We ran LDA + Landauer transport on Mn at the Σ3 (112)[1-10] symmetric tilt grain boundary (coherent twin) in bcc Mo (substituting for Mo, 1.37 solute atoms per nm²) (remark: the same calculation in r2SCAN missed its lab check on pure metals' clean boundaries; the functionals differ widely on the added resistance; what a magnetic solute adds depends strongly on the functional; the functionals differ on the solute's moment; may not be converged) and found that its solute-induced increase in specific grain boundary resistance is 0.023 fΩ m², its areal resistance is 0.661 fΩ m², its mean electron reflection probability is 45.4 % and its ballistic Landauer conductance per unit area is 0.6862 ×10¹⁵ S/m². We ran r2SCAN + Landauer transport on B substitutionals on Si sites at the (131) TB in C54 TiSi₂ (2.74 solute atoms per nm², with a the shortest axis and c the longest) (remark: this method missed its lab check on pure metals' clean boundaries; may not be converged) and found that its solute-induced increase in specific grain boundary resistance is -0.050 fΩ m², its areal resistance is 1.90 fΩ m², its mean electron reflection probability is 54.2 % and its ballistic Landauer conductance per unit area is 0.2858 ×10¹⁵ S/m². We ran LAK + Landauer transport on the Zn-doped Σ9 (221)[11̄0] symmetric tilt grain boundary in fcc Cu (substituting for Cu, 2.61 solute atoms per nm²) (remark: the same calculation in r2SCAN missed its lab check on pure metals' clean boundaries; may not be converged) and found that its solute-induced increase in specific grain boundary resistance is 0.001 fΩ m², its areal resistance is 0.255 fΩ m², its mean electron reflection probability is 22.5 % and its ballistic Landauer conductance per unit area is 0.8828 ×10¹⁵ S/m². When substitutional Cl on the Ni site at the Σ7(321)[1̄11] symmetric tilt grain boundary in CsCl-type NiAl (3.26 solute atoms per nm²) is calculated with LAK + Landauer transport (remark: the same calculation in r2SCAN missed its lab check on pure metals' clean boundaries; the solute changed the boundary's structure; may not be converged), the solute-induced increase in specific grain boundary resistance is 0.506 fΩ m², the areal resistance is 1.30 fΩ m², the mean electron reflection probability is 57.5 % and the ballistic Landauer conductance per unit area is 0.4434 ×10¹⁵ S/m². When the Mn-doped Σ9 (221)[11̄0] symmetric tilt grain boundary in fcc Ir (substituting for Ir, 4.51 solute atoms per nm²) is calculated with LDA + Landauer transport (remark: the same calculation in r2SCAN missed its lab check on pure metals' clean boundaries; what a magnetic solute adds depends strongly on the functional; may not be converged), the solute-induced increase in specific grain boundary resistance is 0.121 fΩ m², the areal resistance is 0.727 fΩ m², the mean electron reflection probability is 59.0 % and the ballistic Landauer conductance per unit area is 0.8121 ×10¹⁵ S/m². When substitutional Si on Ru sites at the Σ3 (112)[11̄0] STGB in CsCl-structured RuAl (1.15 solute atoms per nm²) is calculated with LAK + Landauer transport (remark: the same calculation in r2SCAN missed its lab check on pure metals' clean boundaries; may not be converged), the solute-induced increase in specific grain boundary resistance is 0.228 fΩ m², the areal resistance is 0.925 fΩ m², the mean electron reflection probability is 55.8 % and the ballistic Landauer conductance per unit area is 0.6032 ×10¹⁵ S/m². When P at the (112̄3)[11̄00] symmetric tilt grain boundary in hcp Ru (substituting for Ru, 1.21 solute atoms per nm²) is calculated with LAK + Landauer transport (remark: the same calculation in r2SCAN missed its lab check on pure metals' clean boundaries; may not be converged), the solute-induced increase in specific grain boundary resistance is 0.029 fΩ m², the areal resistance is 0.685 fΩ m², the mean electron reflection probability is 54.5 % and the ballistic Landauer conductance per unit area is 0.7955 ×10¹⁵ S/m². We ran r2SCAN + Landauer transport on Ni at the Σ3 [11̄0] symmetric tilt grain boundary with (111) boundary plane in bcc W (interstitial, 5.75 solute atoms per nm²) (remark: this method missed its lab check on pure metals' clean boundaries; may not be converged) and found that its solute-induced increase in specific grain boundary resistance is -0.48 fΩ m², its areal resistance is 0.994 fΩ m², its mean electron reflection probability is 45.6 % and its ballistic Landauer conductance per unit area is 0.4591 ×10¹⁵ S/m². When titanium impurity at the Σ5 (210)[001] symmetric tilt boundary in fcc rhodium (substituting for Rh, 6.19 solute atoms per nm²) is calculated with r2SCAN + Landauer transport (remark: this method missed its lab check on pure metals' clean boundaries; may not be converged), the solute-induced increase in specific grain boundary resistance is 0.509 fΩ m², the areal resistance is 0.818 fΩ m², the mean electron reflection probability is 65.8 % and the ballistic Landauer conductance per unit area is 0.8052 ×10¹⁵ S/m². When Si substituting for Al at the (211) twin boundary in θ-CuAl2 (2.71 solute atoms per nm²) is calculated with PBEsol + Landauer transport (remark: the same calculation in r2SCAN missed its lab check on pure metals' clean boundaries; may include another fault beside the boundary; may not be converged), the solute-induced increase in specific grain boundary resistance is 0.048 fΩ m², the areal resistance is 0.914 fΩ m², the mean electron reflection probability is 47.4 % and the ballistic Landauer conductance per unit area is 0.5189 ×10¹⁵ S/m². We ran r2SCAN + Landauer transport on P on the Si site at the (110) twin boundary in MnP-type NiSi (1.47 solute atoms per nm²) (remark: this method missed its lab check on pure metals' clean boundaries; may not be converged) and found that its solute-induced increase in specific grain boundary resistance is 0 fΩ m², its areal resistance is 1.17 fΩ m², its mean electron reflection probability is 41.4 % and its ballistic Landauer conductance per unit area is 0.3546 ×10¹⁵ S/m². We ran LAK + Landauer transport on Ag substituting for Si at the Σ11 (113)[11̄0] symmetric tilt grain boundary in fluorite CoSi₂ (1.07 solute atoms per nm²) (remark: the same calculation in r2SCAN missed its lab check on pure metals' clean boundaries; may not be converged) and found that its solute-induced increase in specific grain boundary resistance is 0.18 fΩ m², its areal resistance is 2.24 fΩ m², its mean electron reflection probability is 64.0 % and its ballistic Landauer conductance per unit area is 0.2857 ×10¹⁵ S/m². When L12 Al₃Sc Σ5 (210)[001] STGB containing Sc substituted for Al (0.89 solute atoms per nm²) is calculated with PBEsol + Landauer transport (remark: the same calculation in r2SCAN missed its lab check on pure metals' clean boundaries; may not be converged), the solute-induced increase in specific grain boundary resistance is 0.25 fΩ m², the areal resistance is 1.73 fΩ m², the mean electron reflection probability is 50.1 % and the ballistic Landauer conductance per unit area is 0.2890 ×10¹⁵ S/m².